First-principles data

1. HfZrO4 (Pc), Fe on Hf's site, net spin 4 μB at charge +2 and 5 μB at charge +1, in a metastable form at charge +2: HISS (remark: the same atoms are lower as another defect; may be a broken-symmetry spin state; the spin is unsure; such values missed their lab check) Eem^vert (e⁻ capture, initial q = +2) 4.21 eV
2. monoclinic HfO2 (P21/c), Sc on Hf's site next to interstitial Cu, net spin 1 μB at charge +1 and 0 μB at charge 0: HISS (remark: this method missed its lab check) (1+/0) level relative to the valence band maximum 3.40 eV, (1+/0) level's depth below the conduction band minimum 3.17 eV
3. H-covered GaN(0001)-2×2 with N adatoms, reaction Ga(CH3)3(g) + H* → Ga(CH3)2* + CH4(g) (exchange with a surface group; the molecule's C atom bonds to the surface group's H atom, and the rest of the molecule stays on the surface) at a surface N adatom, 1.05 nm² cell: ωB97M-V//r2SCAN+rVV10 (remark: not checked against measurements) adsorption energy of the reactant before it reacts (negative values mean binding) -0.67 eV
4. gallium zinc oxide (amorphous, 2 Ga per 1 Zn), H atom (neighbours Ga at 1.62 Å (which has 4 O), Zn at 1.93 Å (4 O); nearest O at 2.43 and 2.44 Å) at an O vacancy holding two H (charge 0; as two H on metals; the missing O was bonded to 2 Ga and 2 Zn; nearest metals Ga at 2.2 Å, Ga at 2.4 Å, Zn at 2.5 Å, Zn at 2.6 Å and Ga at 3.6 Å): LAK on r2SCAN geometries (remark: such values missed their lab check, which had only other elements; a learned potential made the glass) electric quadrupole coupling constant C_Q of the ²H nucleus 0.069 MHz, electric field gradient asymmetry parameter 0.24
5. 8-formula-unit BaTiO3 perovskite supercell with 4 La substituted for Ba and 4 Al for Ti, one quasi-random cell, stress-free, space group Cc, pseudocubic axes a ≤ b ≤ c: PBEsol on r2SCAN+rVV10 geometries (remark: not checked against measurements) average a-axis dynamical effective charge of oxygen -2.81 e, ⟨Z*bb⟩ of O -2.81 e, avg. O Born effective charge (BEC, cc component) -2.82 e
6. reaction ZrCpCl3* → ZrCl3* + (Cp)* on Si-terminated ZrSi2(021) (axes c < a < b): r2SCAN+rVV10//rev-vdW-DF2 (remark: the same calculation in rev-vdW-DF2 missed its lab check) activation energy from the adsorbed reactant 1.65 eV, transition-state energy relative to the gas-phase reactant 0.11 eV
7. reaction SiH3Cl* → SiH2Cl* + H* on Si-terminated tetragonal MoSi2(112) precovered with 3.6 (Cp) per nm², 1.65 nm² cell: rev-vdW-DF2 (remark: this method missed its lab check on clean surfaces' barriers; the layer rearranges into a higher form than its reference, and a lower one may exist; the search may have missed a lower arrangement of the layer) activation energy from the adsorbed reactant 0.87 eV, ETS − E(separately adsorbed products) 0.85 eV, transition-state energy relative to the gas-phase reactant 0.57 eV
8. alpha-Al2O3, Zn_Al–C_Al center, charge +3, spin 3/2, about C3 symmetry, nucleus: Al with 6 O at 1.84 to 2.00 Å, 1.86 Å from the atom with the most spin, mean of 3 alike: HSE06 (remark: a state with opposed spins is lower; the ground state is unsure; the isotropic part lacks core polarization) smallest-magnitude principal component of A(²⁷Al) -5.73 MHz, intermediate-magnitude principal component of A(²⁷Al) -6.81 MHz, ²⁷Al principal hyperfine constant Aii (largest in magnitude) -7.22 MHz
9. GaAs, O_As–Ga_As center, charge -1, atom: As with 4 Ga at 2.43 to 2.48 Å, 3.9 Å from the defect: r2SCAN ΔSCF (remark: such values missed their lab check; one k-point can split like atoms by about 0.3 eV) ΔEB(As 3d) relative to the perfect crystal -0.38 eV, As 3d BE shift due to initial-state effects, relative to the perfect lattice -0.36 eV, core-hole screening component of the arsenic 3d XPS chemical shift vs. the defect-free crystal -0.02 eV
10. rutile SnO2 (P42/mnm), Ga on Sn's site next to Sb on Sn's site, in its lowest form at each charge: HSE06 (remark: the supercell may bias an open shell's anisotropy; not checked against measurements) shift of the defect formation energy on -1.5% hydrostatic volume change, q = +1, Fermi level pinned at the valence band maximum -122 meV, shift of the defect formation energy on +1.5% hydrostatic volume change, q = +1, Fermi level pinned at the valence band maximum 112 meV, ΔE_form (-2% biaxial strain, (001) plane, q = +1, EF at VBM) -181 meV, ΔE_form (+2% biaxial strain, (001) plane, q = +1, EF at VBM) 106 meV, ΔE^f (q = +1, EF = Ev, σ ∥ [100], ε = -1%) -18 meV, ΔE^f (q = +1, EF = Ev, σ ∥ [100], ε = +1%) 13 meV
11. chlorine-terminated silicon (100) in the 2×1 reconstruction (one Cl at each end of every dimer), one impact of a neutral 25 eV Xe atom, incident along the normal, aimed at a point 0.1 Å from the highest Si atom, on a line that passes 0.75 Å from Cl 1.9 Å above the top and 0.10 Å from Si at the top, slab at 0 K, at the moment of the greatest force on the projectile: r²SCAN (remark: not checked against measurements; one trajectory, not a mean) potential energy U, with U = 0 for the slab at rest and the projectile infinitely far away 6.43 eV
12. 4H-SiC, S_C–P_Si center, 4H polytype, charge +1, on the Si site with 4 C at 1.88 to 1.89 Å and the C site with 4 Si at 1.88 to 1.90 Å, atom: P with 3 C at 1.81 Å and 3 Si at 2.47 to 2.48 Å, part of the defect: r²SCAN ground-state Bader charge of P 1.35 e
13. indium gallium oxide (amorphous, 2 In per 1 Ga), O atom (bonded to 3 Ga; 2.60 Å from the defect) at an O vacancy (charge 0; the missing O was bonded to 2 In and 2 Ga; nearest metals Ga at 1.6 Å, Ga at 1.7 Å, In at 2.6 Å, In at 2.8 Å and Ga at 3.4 Å): LAK on r2SCAN geometries (remark: such values missed their lab check; a learned potential made the glass; includes a lasting rearrangement of the glass) ¹⁷O quadrupolar coupling constant C_Q 4.92 MHz
14. CH2CHCHC* → CHCHCHC* + H* on the Al-terminated Ni2Al3(10-11) surface: r2SCAN+rVV10//rev-vdW-DF2 (remark: the same calculation in rev-vdW-DF2 missed its lab check) activation energy from the adsorbed reactant 0.95 eV
15. monoclinic InGaZnO4 (P2/m), F_i–Al_Ga center, with its cations ordered, net spin 3 μB at charge +2 and 2 μB at charge +1: HISS (remark: the same atoms are lower as another defect; from an extrapolated curve; such barriers missed their lab check, and real ones can be far lower) electron capture barrier Eb (classical, CCD, initial charge state q = +2) 0.64 eV, activation barrier for capture of an electron at charge +2, Marcus model 0.75 eV, Marcus barrier for hole capture in charge state +1 0.14 eV
16. indium zinc oxide (amorphous, 1 In per 3 Zn), O atom (bonded to 1 In and 3 Zn; 3.44 Å from the defect) at interstitial H (charge -1; as a hydroxyl; nearest metals Zn at 2.3 Å, Zn at 2.4 Å, Zn at 2.5 Å, Zn at 2.5 Å and Zn at 2.5 Å): r²SCAN (remark: not checked against measurements; a learned potential made the glass; it may ionize in a larger cell; metals trap two of the electrons, and in HSE06 such forms are almost never as stable as charge +1; without the cell's charged background, about 0.2 eV higher per unit of positive charge; with the core hole its sign may differ) O 1s BE shift (initial state only) vs. mean O BE of the defect-free film -0.53 eV, change in the atom's initial-state O 1s binding energy on introducing the defect 0.06 eV
17. bare Pnma-NiSi(010) (shortest cell edge along b), Cl atom (bonded to W) of intact adsorbed WCl5, coverage 0.89 per nm²: r2SCAN ΔSCF on r2SCAN+rVV10 geometries (remark: not checked against measurements; the thin slab distorts; the surface is metastable, as it has a lower form; at best metastable, as a reacted form is lower) Cl 2p3/2 BE shift, initial-state part (adsorbate-free surface WF added, reference: Cl bonded to H in gas-phase HCl) -1.03 eV
18. cubic CoSi (P2_13), V_Co–I complex, I next to 6 Co and 7 Si, one Si atom moved from its own site to a site of Co: r2SCAN+rVV10 on rescaled r2SCAN geometries (remark: not checked against measurements; the small cell strains the interstitial, raising its energy) binding energy Eb between the vacancy and the I interstitial (zero-point vibrations omitted, positive if binding is favourable) 3.68 eV, zero-point-corrected vacancy binding energy E_bind of interstitial I (ZPE from r2SCAN, positive when binding is favorable) 3.68 eV
19. aqueous oxidation of the Si-Si bond of SiF3-SiH2BH3⁻ (a cluster model of boron-doped silicon) by H2O2, 3 further explicit waters, etchant at 1 mol/L, multistep oxidation: LC-ωPBE-D3(BJ)/SMD//B3LYP-D4 (remark: this method missed its lab check; the change with temperature is unreliable) log₁₀(k_TST/s⁻¹) per bond (80 °C, [etchant] = 1 M) -4.8
20. amorphous In-Zn oxide (In:Zn = 1:5), metal with a share of the trapped electrons at an O vacancy holding one H (charge -1; with two electrons trapped on metals): r2SCAN ΔSCF (remark: not checked against measurements; a learned potential made the glass; without the cell's charged background, about 0.2 eV higher per unit of positive charge; most sites may ionize in a larger cell; some sites include a lasting rearrangement of the glass; most sites are probably less stable than at charge +1) In 3d binding energy minus its mean value in the defect-free film (averaged over 10 In sites) -0.52 eV, In 3d CLS (min. of 10 In sites, site BE minus average In BE in the defect-free film) -0.77 eV, In 3d core-level shift (CLS) from the mean In 3d BE of the defect-free film, maximum across the 10 sites that are In -0.29 eV, Zn 2p binding energy minus its mean value in the defect-free film (averaged over 22 Zn sites) 0.15 eV, Zn 2p CLS (min. of 22 Zn sites, site BE minus average Zn BE in the defect-free film) -0.42 eV, Zn 2p core-level shift (CLS) from the mean Zn 2p BE of the defect-free film, maximum across the 22 sites that are Zn 0.74 eV
21. amorphous silicon nitride with excess silicon and 13 at.% incorporated H (SiN:H, simulated as Si52N56H16), reaction Si-H + HCl → Si-Cl + H2 of one molecule with one Si-H bond, at one 1.48 Å bond picked as typical, with the attacked Si bonded to 1 H and 3 N, and the leaving H to 1 Si: rev-vdW-DF2 on r2SCAN+rVV10 geometries (remark: barely checked against measurements; the glass is a bond-switching model; probably about 0.2 eV too low, to judge by coupled cluster on molecules) barrier height ΔE‡ relative to the infinitely separated molecule and glass 1.22 eV, activation energy Ea from the lowest-energy pre-reaction state at the bond 1.65 eV
22. P vacancy (V_P) near the heterojunction of pseudomorphic In0.5Ga0.5As with InP(001), 2.3 Å into the InP from interface 1, at a site bonded to 4 In: HISS (remark: one site in one model; one charge is only metastable; the same calculation in HSE06 missed its lab check) defect transition level (+3/+1) above EV of In0.5Ga0.5As -0.05 eV, defect transition level (+2/+1) above EV of In0.5Ga0.5As -0.24 eV, defect transition level (+1/0) above EV of In0.5Ga0.5As 0.89 eV
23. Zn(C2H5)2 on Ir(111) in the presence of preadsorbed acac (3.1 ligands/nm²), 1.61 nm² cell, acac: acetylacetonate: rev-vdW-DF2 (remark: this method missed its lab check on clean surfaces; it may split as it lands; the layer has a lower arrangement that the search missed; the search may have missed a lower arrangement of the layer) adsorption energy E_ads (negative = bound) -0.46 eV
24. product complex of the gas-phase ligand exchange Mo((CH3)3CN)2(N(CH3)2)2 + BH3 → MoH((CH3)3CN)2(N(CH3)2) + BH2N(CH3)2, singlet: r2SCAN-D4//ωB97X-D3(BJ) (remark: not checked against measurements) enthalpy relative to the separated reactants at 298 K -201.0 kJ mol⁻¹